Relaxed structures from a DFT study of Mo on Al's site near the interface of amorphous Al2O3 on monolayer MoS2

They can include metastable forms and reference structures, such as a clean host or a free molecule. Learned potentials proposed many of the starting structures, and made any amorphous part.

A periodic cell (Al59H8Mo17O94S32, charge -1), relaxed in r2SCAN+rVV10:
210
Lattice="12.6898 0 0 0 10.9897 0 0 0 19.6064" pbc="T T T"
S 3.752 1.659 1.535
S 6.918 1.656 1.541
S 10.087 1.659 1.547
S 5.332 4.4 1.538
S 8.502 4.4 1.538
S 11.678 4.407 1.535
S 3.756 7.138 1.527
S 6.921 7.146 1.536
S 0.575 7.157 1.524
S 10.079 7.156 1.537
S 5.341 9.897 1.525
S 8.5 9.9 1.54
S 0.544 1.658 1.624
S 2.153 4.404 1.55
S 2.163 9.896 1.557
S 11.641 9.894 1.565
Mo 5.326 0.734 3.09
Mo 8.503 0.742 3.095
Mo 11.643 0.724 3.121
Mo 2.182 0.752 3.103
Mo 0.567 3.514 3.12
Mo 3.744 3.484 3.096
Mo 6.916 3.49 3.095
Mo 10.088 3.496 3.096
Mo 2.156 6.242 3.086
Mo 5.341 6.228 3.091
Mo 8.497 6.228 3.089
Mo 11.682 6.247 3.078
Mo 0.545 8.969 3.094
Mo 3.769 8.965 3.079
Mo 6.917 8.978 3.089
Mo 10.072 8.98 3.107
S 3.758 1.655 4.65
S 11.67 4.441 4.632
S 0.574 7.147 4.648
S 3.752 7.146 4.644
S 6.92 7.149 4.649
S 10.086 7.146 4.644
S 2.166 9.873 4.609
S 5.335 9.892 4.637
S 0.567 1.657 4.66
S 6.912 1.654 4.651
S 10.079 1.67 4.654
S 2.17 4.425 4.65
S 5.332 4.4 4.651
S 8.503 4.402 4.652
S 8.49 9.899 4.657
S 11.662 9.884 4.666
H 2.111 10.805 6.528
H 8.342 6.774 6.748
H 8.675 1.581 6.992
O 11.267 3.48 7.294
H 3.128 2.358 7.375
O 2.169 2.713 7.404
O 2.099 10.942 7.494
O 11.521 6.46 7.738
O 8.551 6.72 7.694
O 12.136 0.654 7.843
O 9.208 1.53 7.79
O 4.664 2.164 7.83
O 0.347 8.877 7.814
O 10.271 9.104 7.76
Al 10.946 1.99 8.024
O 3.965 4.95 8.004
O 0.991 5.333 8.037
O 5.138 10.123 7.966
O 6.766 4.452 8.076
O 2.4 7.678 8.123
Al 1.123 1.437 8.222
Al 11.96 4.744 8.205
Al 0.491 7.092 8.228
Al 10.127 7.463 8.218
Al 2.354 4.27 8.314
Al 11.679 9.919 8.261
Al 5.256 3.71 8.409
Al 1.938 9.405 8.38
O 5.871 7.17 8.476
Al 5.273 0.728 8.607
Al 7.202 5.98 8.645
Mo 3.924 6.882 8.928
Al 5.622 8.861 9.015
O 6.813 1.293 9.267
O 0.328 2.773 9.271
Al 8.585 1.545 9.502
O 2.152 1.186 9.647
O 10.53 1.975 9.786
O 11.495 4.721 9.928
O 10.025 7.145 9.936
O 2.654 3.924 10.031
O 0.108 7.29 9.988
O 1.858 9.714 10.123
O 11.825 9.934 10.063
O 6.753 9.4 10.226
O 9.205 0.045 10.26
O 5.25 3.53 10.251
O 4.335 8.573 10.297
O 4.705 0.471 10.389
O 7.54 6.155 10.394
Al 1.656 2.611 10.57
Al 11.733 3.046 10.694
O 3.638 6.276 10.744
Al 2.946 0.152 10.803
O 8.027 2.695 10.754
Al 11.453 6.298 10.769
Al 10.933 0.268 10.856
Al 6.25 2.082 10.889
Al 0.384 8.821 10.912
Al 3.973 4.526 11.13
Al 8.071 10.082 11.143
Al 8.87 7.091 11.35
O 12.318 1.225 11.425
Al 5.471 10.083 11.473
Al 3.369 7.876 11.678
O 0.543 3.318 11.818
O 9.044 8.8 11.844
Al 6.772 5.632 11.886
O 6.937 0.258 11.96
O 2.518 1.655 12.056
O 10.571 3.466 12.109
O 1.648 8.03 12.109
Al 8.841 3.159 12.202
O 10.17 6.175 12.153
O 3.61 10.124 12.181
O 12.526 5.717 12.287
O 5.232 5.05 12.432
O 11.945 8.394 12.355
O 5.801 2.318 12.646
O 2.879 4.322 12.608
O 10.511 10.764 12.595
Al 0.647 1.619 12.844
O 7.653 4.33 12.764
O 7.699 6.813 12.827
O 5.913 9.047 12.797
Al 10.422 9.047 12.991
Al 1.02 4.462 13.112
Al 10.955 4.903 13.124
Al 0.447 7.18 13.156
O 8.792 1.771 13.261
O 3.95 7.255 13.274
O 1.317 0.039 13.647
Al 7.049 1.188 13.617
Al 3.19 2.696 13.593
Al 3.063 10.767 13.709
Al 10.293 1.022 13.791
Al 6.038 3.796 13.787
Al 3.516 5.614 13.894
O 11.974 1.558 14.131
O 1.46 2.848 14.125
Al 8.12 5.706 14.148
O 1.621 5.902 14.088
Al 4.981 8.448 14.069
O 9.636 4.739 14.346
O 12.205 4.363 14.352
O 3.731 1.213 14.513
O 4.297 3.849 14.535
O 9.513 8.602 14.516
O 12.134 7.164 14.726
O 6.85 2.544 14.839
O 3.742 9.554 14.832
O 7.082 10.764 14.776
O 6.578 5.223 14.858
Al 7.75 9.045 14.987
O 11.724 9.798 15.095
Al 0.304 10.957 15.077
O 9.8 0.445 15.334
Al 12.608 2.817 15.41
O 6.147 8.254 15.377
O 3.803 5.985 15.647
Al 0.061 5.634 15.711
O 8.495 6.586 15.742
Al 10.171 7.137 15.827
Al 12.602 8.385 16.046
O 1.27 9.569 16.027
Al 9.911 4.334 16.081
Al 10.181 9.854 16.193
O 0.583 1.278 16.256
Al 4.116 1.377 16.273
O 10.828 2.827 16.304
Al 4.289 4.39 16.388
O 11.018 5.66 16.432
Al 2.969 9.535 16.414
O 0.688 4.104 16.521
Al 7.121 0.002 16.65
Al 6.988 2.721 16.606
Al 7.063 5.453 16.616
O 8.378 9.618 16.576
O 3.324 2.877 16.727
O 1.026 6.954 16.661
O 5.754 1.251 16.806
Al 9.869 1.422 16.79
O 8.322 4.108 16.798
Al 2.752 6.625 16.938
O 10.959 8.325 16.86
O 5.858 4.049 17.047
O 3.078 0.168 17.14
Al 5.605 8.063 17.082
O 8.158 1.437 17.191
O 3.713 8.146 17.215
O 10.625 0.049 17.617
Al 2.016 3.719 17.58
O 6.315 6.646 17.628
O 5.985 9.751 17.613
Al 1.46 0.767 17.678
O 3.004 5.128 17.824
H 11.436 10.903 18.152
H 5.523 10.141 18.366
O 0.451 10.663 18.53
O 1.589 2.322 18.587
H 0.685 10.209 19.345
H 1.111 2.3 19.449

A periodic cell (Al59H8Mo17O94S32, net moment 1 μB), relaxed in r2SCAN+rVV10:
210
Lattice="12.6898 0 0 0 10.9897 0 0 0 19.6064" pbc="T T T"
S 3.564 1.664 1.502
S 6.727 1.664 1.503
S 9.891 1.667 1.512
S 1.96 4.417 1.514
S 5.143 4.411 1.503
S 8.311 4.414 1.504
S 11.484 4.416 1.498
S 3.569 7.149 1.504
S 0.383 7.161 1.488
S 6.728 7.158 1.513
S 9.887 7.169 1.505
S 1.988 9.896 1.527
S 5.152 9.901 1.509
S 8.307 9.905 1.511
S 11.451 9.905 1.52
S 0.351 1.675 1.575
Mo 11.485 6.252 3.044
Mo 5.143 0.745 3.059
Mo 8.305 0.748 3.062
Mo 11.461 0.738 3.079
Mo 1.977 0.758 3.061
Mo 0.373 3.521 3.082
Mo 3.553 3.496 3.058
Mo 6.726 3.496 3.06
Mo 9.897 3.508 3.061
Mo 1.968 6.249 3.054
Mo 5.147 6.233 3.066
Mo 8.309 6.241 3.061
Mo 0.358 8.982 3.05
Mo 3.579 8.972 3.063
Mo 6.731 8.988 3.071
Mo 9.887 8.994 3.075
S 0.376 1.668 4.621
S 3.563 1.661 4.601
S 6.723 1.665 4.618
S 9.886 1.677 4.615
S 1.973 4.429 4.615
S 5.14 4.401 4.617
S 8.311 4.411 4.619
S 11.477 4.447 4.6
S 3.561 7.146 4.625
S 0.381 7.159 4.606
S 6.73 7.153 4.625
S 9.901 7.158 4.612
S 1.962 9.888 4.57
S 5.146 9.908 4.622
S 8.308 9.911 4.63
S 11.483 9.899 4.626
H 2.003 10.611 6.54
H 8.484 6.81 6.734
H 9.049 1.618 6.99
H 3.064 2.341 7.088
O 2.127 2.593 7.277
O 11.345 3.509 7.348
O 2.278 10.879 7.436
O 4.74 1.994 7.717
O 11.625 6.604 7.702
O 8.622 6.782 7.695
O 10.549 9.173 7.7
O 12.347 0.636 7.845
O 9.445 1.571 7.867
O 3.689 4.582 7.89
O 0.778 8.871 7.88
Al 11.211 2.004 8.135
Al 11.94 4.906 8.107
O 1.02 5.351 8.052
Al 1.34 1.264 8.209
O 6.146 4.938 8.179
Al 10.238 7.581 8.224
Al 12.018 9.871 8.232
Al 0.689 7.129 8.295
O 2.799 7.583 8.342
Al 5.125 3.518 8.422
O 5.875 7.426 8.416
O 4.542 9.933 8.434
Al 2.002 3.959 8.475
Mo 4.214 6.3 8.472
Al 2.545 9.396 8.472
Al 5.17 0.624 8.684
Al 7.198 6.223 8.653
O 6.844 1.062 9.12
O 0.557 2.805 9.186
Al 8.555 1.376 9.412
Al 5.601 8.867 9.377
O 2.379 1.105 9.644
O 10.902 1.945 9.909
O 11.556 4.848 9.855
O 10.107 7.261 9.934
O 0.234 7.311 10.008
O 12.055 9.911 10.018
O 2.655 3.772 10.115
O 9.396 0.055 10.219
O 5.237 3.319 10.192
O 2.191 9.654 10.236
O 7.625 6.233 10.347
O 6.96 9.391 10.304
O 3.81 6.146 10.425
O 4.884 0.538 10.504
O 8.033 2.578 10.631
Al 1.645 2.386 10.654
Al 11.79 3.294 10.678
Al 11.249 0.3 10.821
Al 11.538 6.412 10.78
Al 3.149 0.152 10.95
Al 6.221 1.89 10.9
O 4.715 8.57 10.857
Al 0.605 8.844 10.912
Al 4.022 4.421 11.1
Al 8.292 10.13 11.182
O 0.186 0.96 11.368
Al 8.97 7.195 11.386
Al 3.475 7.564 11.575
O 0.521 3.272 11.822
Al 6.861 5.633 11.818
Al 5.662 9.953 11.782
O 9.23 8.869 11.941
O 7.067 0.218 12.025
O 10.578 3.537 12.038
O 2.641 1.678 12.124
Al 8.853 3.137 12.068
O 10.261 6.233 12.128
O 1.813 7.897 12.087
O 5.335 4.966 12.274
O 12.593 5.71 12.258
O 12.119 8.439 12.343
O 3.927 10.332 12.408
O 10.69 10.867 12.519
O 2.912 4.379 12.6
O 5.868 2.301 12.652
O 7.729 4.331 12.683
O 7.765 6.819 12.772
Al 0.779 1.561 12.912
Al 1.045 4.442 13.095
Al 10.972 4.943 13.116
Al 0.533 7.165 13.138
Al 10.659 9.162 13.134
O 8.834 1.82 13.21
O 4.075 7.134 13.235
O 6.238 9.033 13.208
Al 3.25 2.713 13.633
Al 10.34 1.087 13.723
Al 7.096 1.272 13.658
Al 6.075 3.834 13.743
O 1.436 0.043 13.767
Al 3.173 10.802 13.867
Al 3.474 5.595 13.974
O 12.025 1.581 14.08
O 1.51 2.866 14.128
Al 8.14 5.735 14.127
O 1.633 5.875 14.123
Al 4.948 8.358 14.177
O 12.219 4.363 14.323
O 9.658 4.796 14.327
O 4.319 3.921 14.531
O 9.499 8.633 14.527
O 3.792 1.271 14.629
O 12.192 7.159 14.674
O 6.89 2.632 14.845
O 6.58 5.273 14.794
Al 7.519 9.153 14.791
O 6.985 10.915 14.828
O 3.685 9.467 14.919
O 11.717 9.755 14.858
Al 0.29 10.936 15.086
O 9.803 0.453 15.227
Al 12.601 2.833 15.396
O 6.064 8.256 15.52
Al 0.068 5.646 15.685
O 3.78 6.028 15.706
O 8.466 6.565 15.754
Al 10.101 7.168 15.827
Al 12.582 8.359 16.003
Al 9.906 4.367 16.063
O 1.184 9.599 16.119
Al 10.063 9.826 16.055
O 10.816 2.841 16.239
O 0.526 1.282 16.251
Al 4.123 1.417 16.383
Al 4.294 4.435 16.431
O 11.015 5.703 16.401
O 0.677 4.118 16.511
Al 2.906 9.531 16.503
O 8.283 9.636 16.46
Al 7.011 2.765 16.616
Al 7.067 5.506 16.598
Al 7.099 0.031 16.681
Al 9.871 1.415 16.705
O 1.014 6.967 16.664
O 3.326 2.932 16.766
O 8.327 4.141 16.798
O 10.949 8.376 16.784
O 5.764 1.317 16.897
O 5.873 4.1 17.034
Al 2.729 6.653 17.012
O 3.033 0.192 17.178
O 8.182 1.458 17.161
Al 5.601 8.094 17.213
O 3.669 8.17 17.34
O 10.614 0.012 17.479
Al 1.991 3.752 17.594
Al 1.394 0.785 17.682
O 6.314 6.646 17.689
O 5.984 9.796 17.716
O 2.973 5.155 17.886
H 11.376 10.838 18.071
H 5.517 10.206 18.455
O 1.539 2.346 18.58
O 0.366 10.735 18.577
H 0.636 10.186 19.317
H 1.006 2.338 19.405

A periodic cell (Al59H8Mo17O94S32, charge +1), relaxed in r2SCAN+rVV10:
210
Lattice="12.6898 0 0 0 10.9897 0 0 0 19.6064" pbc="T T T"
S 3.592 1.609 1.502
S 6.757 1.607 1.499
S 9.928 1.608 1.505
S 1.995 4.355 1.528
S 5.171 4.353 1.502
S 8.342 4.354 1.496
S 11.525 4.354 1.495
S 0.424 7.101 1.481
S 3.6 7.095 1.502
S 6.757 7.101 1.505
S 9.922 7.111 1.491
S 2.024 9.841 1.512
S 5.177 9.844 1.508
S 8.34 9.848 1.5
S 11.492 9.85 1.509
S 0.391 1.622 1.573
Mo 11.52 6.194 3.037
Mo 0.403 8.93 3.042
Mo 2.008 0.695 3.061
Mo 5.176 0.69 3.061
Mo 8.34 0.689 3.057
Mo 11.505 0.684 3.074
Mo 3.589 3.438 3.068
Mo 6.759 3.437 3.06
Mo 9.933 3.449 3.057
Mo 0.41 3.459 3.095
Mo 2.007 6.192 3.058
Mo 5.177 6.178 3.066
Mo 8.345 6.184 3.053
Mo 3.604 8.918 3.067
Mo 6.764 8.933 3.066
Mo 9.924 8.937 3.065
S 0.411 1.606 4.631
S 3.592 1.599 4.612
S 6.76 1.606 4.62
S 9.922 1.616 4.613
S 5.176 4.346 4.625
S 2.008 4.375 4.631
S 8.347 4.355 4.618
S 11.507 4.393 4.603
S 0.412 7.106 4.605
S 3.595 7.088 4.634
S 6.766 7.098 4.621
S 9.936 7.103 4.604
S 1.991 9.829 4.576
S 11.519 9.841 4.62
S 5.179 9.85 4.626
S 8.344 9.852 4.627
H 1.964 10.602 6.54
H 8.431 6.868 6.725
H 9.035 1.638 7.011
H 3.103 2.377 7.141
O 2.153 2.625 7.285
O 11.357 3.476 7.313
O 2.269 10.901 7.413
O 4.77 2.026 7.711
O 11.553 6.55 7.674
O 8.602 6.813 7.678
O 10.629 9.14 7.665
O 12.368 0.629 7.83
O 9.454 1.569 7.874
O 0.852 8.815 7.888
O 3.709 4.561 8.001
Al 11.223 1.987 8.137
Al 11.928 4.859 8.109
O 6.164 4.965 8.092
O 1.016 5.385 8.055
Al 1.35 1.291 8.198
Al 10.2 7.583 8.216
Al 12.076 9.861 8.229
Mo 4.212 6.307 8.344
Al 0.505 7.116 8.271
O 3.183 7.785 8.251
Al 5.192 3.532 8.439
O 5.913 7.492 8.377
Al 1.994 3.976 8.513
Al 2.631 9.479 8.489
O 4.557 10.012 8.465
Al 7.167 6.267 8.642
Al 5.201 0.671 8.708
O 6.866 1.111 9.134
O 0.547 2.817 9.164
Al 8.58 1.402 9.438
Al 5.57 8.864 9.387
O 2.371 1.105 9.639
O 11.532 4.844 9.847
O 10.901 1.948 9.908
O 10.085 7.272 9.923
O 0.189 7.317 9.991
O 12.079 9.919 10.005
O 2.633 3.753 10.146
O 9.401 0.053 10.216
O 5.264 3.358 10.199
O 2.204 9.664 10.238
O 7.612 6.245 10.333
O 6.93 9.423 10.318
O 3.762 6.147 10.38
O 4.888 0.596 10.519
Al 1.613 2.371 10.658
O 8.049 2.6 10.652
Al 11.756 3.305 10.7
Al 11.251 0.295 10.82
Al 11.503 6.414 10.781
Al 6.231 1.918 10.913
O 4.708 8.58 10.892
Al 0.618 8.843 10.904
Al 3.165 0.176 10.961
Al 4.003 4.461 11.087
Al 8.282 10.144 11.183
O 0.19 0.969 11.362
Al 8.945 7.212 11.38
Al 3.476 7.524 11.557
O 0.497 3.277 11.818
Al 6.84 5.656 11.801
Al 5.668 9.963 11.79
O 9.224 8.88 11.934
O 7.074 0.235 12.041
O 10.56 3.555 12.05
O 2.628 1.686 12.129
Al 8.84 3.161 12.098
O 10.233 6.244 12.117
O 1.804 7.877 12.061
O 12.565 5.72 12.242
O 5.32 4.99 12.262
O 12.113 8.457 12.327
O 3.943 10.374 12.427
O 10.687 10.88 12.516
O 2.887 4.412 12.612
O 5.872 2.319 12.656
O 7.706 4.356 12.694
O 7.74 6.838 12.765
Al 0.767 1.566 12.918
Al 1.016 4.454 13.086
Al 10.95 4.969 13.121
Al 0.505 7.177 13.122
Al 10.651 9.175 13.131
O 8.828 1.842 13.236
O 6.235 9.047 13.224
O 4.042 7.139 13.272
Al 3.231 2.729 13.611
Al 10.332 1.095 13.726
Al 7.088 1.287 13.669
Al 6.088 3.855 13.71
O 1.428 0.056 13.782
Al 3.168 10.838 13.879
Al 3.404 5.621 14.002
O 12.017 1.587 14.083
O 1.496 2.884 14.12
Al 8.11 5.766 14.131
O 1.58 5.902 14.124
Al 4.921 8.393 14.173
O 12.196 4.375 14.312
O 9.636 4.829 14.328
O 4.337 3.923 14.484
O 9.484 8.663 14.526
O 3.761 1.313 14.657
O 12.128 7.171 14.652
O 6.551 5.293 14.816
Al 7.49 9.167 14.796
O 11.725 9.761 14.842
O 6.958 10.935 14.839
O 6.882 2.66 14.851
O 3.653 9.49 14.926
Al 0.267 10.97 15.09
O 9.8 0.454 15.231
Al 12.599 2.86 15.394
O 6.026 8.263 15.523
Al 0.06 5.67 15.672
O 8.457 6.599 15.749
O 3.661 5.919 15.799
Al 10.111 7.177 15.796
Al 12.559 8.389 15.973
Al 9.911 4.383 16.058
Al 10.029 9.83 16.062
O 10.81 2.853 16.232
O 1.141 9.659 16.2
O 0.51 1.314 16.252
Al 4.415 4.374 16.265
Al 4.096 1.463 16.415
O 11.012 5.717 16.402
O 0.684 4.143 16.483
Al 2.883 9.547 16.511
O 8.252 9.652 16.468
Al 7.029 2.789 16.619
Al 7.09 5.544 16.619
O 0.983 7.026 16.619
Al 7.074 0.053 16.684
Al 9.864 1.431 16.698
O 3.357 3.034 16.807
O 8.34 4.168 16.807
O 10.933 8.395 16.776
O 5.747 1.353 16.91
O 5.905 4.125 17.062
Al 2.657 6.644 17.111
O 3.02 0.22 17.194
O 8.176 1.472 17.162
Al 5.573 8.109 17.217
O 3.642 8.173 17.34
O 10.596 0.03 17.491
Al 1.979 3.838 17.621
Al 1.368 0.798 17.678
O 6.324 6.682 17.707
O 5.949 9.822 17.712
H 11.36 10.89 18.084
O 2.667 5.3 18.185
H 5.425 10.261 18.392
O 1.528 2.374 18.553
O 0.37 10.839 18.715
H 0.529 9.918 18.925
H 1.019 2.375 19.386

A periodic cell (Al59H8Mo17O94S32, charge +1), relaxed in r2SCAN+rVV10:
210
Lattice="12.6898 0 0 0 10.9897 0 0 0 19.6064" pbc="T T T"
S 3.576 1.67 1.491
S 6.742 1.669 1.488
S 9.912 1.669 1.495
S 1.977 4.42 1.502
S 5.156 4.417 1.486
S 8.326 4.419 1.485
S 11.503 4.42 1.48
S 0.401 7.169 1.476
S 3.581 7.159 1.487
S 6.74 7.165 1.495
S 9.903 7.174 1.486
S 2.004 9.904 1.512
S 5.163 9.907 1.496
S 8.324 9.909 1.493
S 11.473 9.909 1.506
S 0.369 1.675 1.56
Mo 5.158 0.753 3.049
Mo 8.323 0.752 3.048
Mo 6.742 3.502 3.046
Mo 9.917 3.512 3.045
Mo 8.327 6.247 3.045
Mo 1.987 6.256 3.044
Mo 11.501 6.256 3.03
Mo 0.384 8.991 3.043
Mo 11.487 0.743 3.067
Mo 1.992 0.761 3.054
Mo 0.389 3.521 3.07
Mo 3.572 3.501 3.051
Mo 5.158 6.241 3.053
Mo 3.587 8.981 3.053
Mo 6.746 8.995 3.057
Mo 9.906 8.998 3.061
S 0.393 1.674 4.619
S 3.579 1.667 4.601
S 6.741 1.672 4.609
S 9.909 1.681 4.599
S 1.985 4.431 4.608
S 5.159 4.409 4.609
S 8.329 4.416 4.607
S 11.493 4.452 4.591
S 0.395 7.163 4.6
S 3.573 7.156 4.615
S 6.744 7.159 4.613
S 9.918 7.161 4.601
S 1.98 9.895 4.574
S 5.16 9.913 4.614
S 8.325 9.915 4.62
S 11.499 9.902 4.62
H 1.981 10.616 6.601
H 8.428 6.792 6.768
H 8.854 1.362 6.941
H 3.185 2.316 7.273
O 2.195 2.56 7.272
O 11.334 3.486 7.281
O 3.481 4.95 7.484
O 2.235 10.853 7.507
O 11.575 6.557 7.725
O 8.587 6.752 7.724
O 10.504 9.158 7.743
O 12.302 0.638 7.832
O 9.33 1.524 7.759
O 4.656 2.041 7.798
O 0.705 8.847 7.893
Al 11.092 1.965 7.997
O 0.941 5.319 8.025
Al 11.89 4.855 8.143
Al 1.304 1.294 8.239
O 6.261 4.74 8.227
Al 10.218 7.549 8.249
Al 2.025 4.001 8.328
Al 0.711 7.092 8.338
Al 11.976 9.867 8.26
O 4.586 9.917 8.373
Mo 4.192 6.146 8.514
O 5.831 7.296 8.469
O 2.681 7.518 8.46
Al 2.442 9.313 8.493
Al 5.752 3.12 8.64
Al 5.115 0.601 8.677
Al 7.193 6.13 8.691
O 6.784 1.472 8.993
O 0.587 2.81 9.19
Al 5.563 8.809 9.337
Al 8.658 1.518 9.446
O 2.356 1.146 9.672
O 10.664 1.981 9.745
O 2.804 3.883 9.929
O 11.538 4.719 9.889
O 10.083 7.195 9.949
O 0.167 7.286 10.029
O 12.024 9.953 10.057
O 9.296 0.046 10.198
O 6.904 9.457 10.225
O 2.124 9.687 10.243
O 5.323 3.286 10.35
O 7.6 6.211 10.391
O 4.905 0.526 10.485
O 3.853 6.183 10.485
Al 1.813 2.584 10.59
O 8.034 2.578 10.732
Al 11.832 3.07 10.681
Al 11.064 0.271 10.808
Al 11.511 6.298 10.768
O 4.67 8.614 10.83
Al 3.122 0.163 10.935
Al 0.547 8.817 10.927
Al 6.236 1.858 11.067
Al 4.104 4.471 11.082
Al 8.227 10.104 11.178
O 12.452 1.26 11.36
Al 8.969 7.153 11.401
Al 3.443 7.598 11.567
Al 5.608 9.975 11.736
O 0.641 3.351 11.761
Al 6.861 5.641 11.884
O 9.187 8.844 11.912
O 7.027 0.262 11.991
O 2.61 1.699 12.071
Al 8.877 3.151 12.149
O 10.62 3.445 12.084
O 10.234 6.154 12.127
O 1.779 7.914 12.083
O 12.577 5.71 12.274
O 5.338 4.994 12.357
O 12.088 8.452 12.372
O 3.895 10.365 12.387
O 10.581 10.842 12.533
O 2.954 4.357 12.56
O 7.719 4.325 12.739
Al 0.723 1.643 12.83
O 5.821 2.28 12.771
O 7.779 6.818 12.822
Al 1.073 4.472 13.088
Al 10.988 4.896 13.122
Al 0.512 7.168 13.138
Al 10.612 9.149 13.132
O 4.068 7.174 13.219
O 6.232 9.069 13.155
O 8.805 1.816 13.264
O 1.377 0.066 13.646
Al 3.251 2.721 13.617
Al 10.326 1.088 13.737
Al 7.091 1.282 13.731
Al 6.074 3.839 13.808
Al 3.118 10.809 13.841
Al 3.518 5.607 13.944
O 12.017 1.581 14.086
O 1.505 2.878 14.1
O 1.668 5.89 14.091
Al 4.958 8.394 14.142
Al 8.157 5.719 14.165
O 12.238 4.369 14.336
O 9.671 4.761 14.349
O 9.481 8.638 14.53
O 3.74 1.267 14.624
O 4.313 3.917 14.55
O 12.185 7.155 14.684
O 6.591 5.274 14.846
Al 7.548 9.146 14.804
O 6.991 10.9 14.846
O 6.904 2.643 14.909
O 3.681 9.487 14.886
O 11.707 9.768 14.863
Al 0.269 10.977 15.017
O 9.806 0.462 15.255
Al 12.613 2.842 15.394
O 6.075 8.257 15.486
Al 0.065 5.652 15.702
O 3.804 6.034 15.691
O 8.497 6.551 15.783
Al 10.126 7.162 15.849
Al 12.591 8.388 15.977
Al 9.913 4.364 16.095
O 1.195 9.633 16.074
Al 10.072 9.835 16.073
O 0.551 1.289 16.221
O 10.831 2.842 16.27
Al 4.126 1.417 16.369
Al 4.308 4.44 16.43
O 11.029 5.699 16.429
O 0.69 4.126 16.514
Al 2.914 9.535 16.47
O 8.293 9.631 16.481
Al 7.082 5.507 16.637
O 1.028 6.99 16.65
Al 7.109 0.027 16.699
Al 9.876 1.422 16.731
Al 7.016 2.769 16.674
O 3.344 2.932 16.776
O 10.967 8.386 16.79
O 5.762 1.31 16.911
O 8.34 4.142 16.853
Al 2.741 6.658 16.982
O 5.876 4.108 17.078
O 3.052 0.183 17.179
O 8.185 1.452 17.203
Al 5.605 8.098 17.182
O 3.678 8.181 17.314
O 10.612 0.016 17.512
Al 1.409 0.776 17.648
Al 2.007 3.755 17.583
O 6.331 6.671 17.703
O 5.987 9.796 17.709
O 2.977 5.168 17.877
H 11.397 10.848 18.073
H 5.424 10.241 18.352
O 1.547 2.34 18.561
O 0.382 10.765 18.595
H 0.663 10.053 19.171
H 0.976 2.337 19.355
